1. N_O-H complex near the a-Al<sub>2</sub>O<sub>3</sub>/a-InGaZn<sub>4</sub>O<sub>7</sub> interface, 6.4 Å into the a-InGaZn<sub>4</sub>O<sub>7</sub> from interface 1: HISS (remark: one site in one model; a metastable level in HSE06; the glass itself may hold the carrier; includes a wider rearrangement of the stack; the same calculation in HSE06 missed its lab check) ε(+2/+1) − E<sub>VBM</sub>, a-InGaZn<sub>4</sub>O<sub>7</sub> 2.46 eV
2. N_O-H complex near the a-HfO<sub>2</sub>/a-InGaZn<sub>4</sub>O<sub>7</sub> interface, 2.7 Å into the a-InGaZn<sub>4</sub>O<sub>7</sub> from interface 1: HSE (remark: one site in one model; a metastable level; the glass itself may hold the carrier; the passivant doesn't stay bonded at the defect; includes a wider rearrangement of the stack; its depth differs with its charge; this method missed its lab check) ε(+4/+3) − E<sub>VBM</sub>, a-InGaZn<sub>4</sub>O<sub>7</sub> 2.00 eV, ε(+3/+2) − E<sub>VBM</sub>, a-InGaZn<sub>4</sub>O<sub>7</sub> 2.21 eV